Calculated properties

Formula  Space group  Theory  Calculated band-gap energy [eV]
Li<sub>5</sub>NBr<sub>2</sub>  Immm  r²SCAN  2.73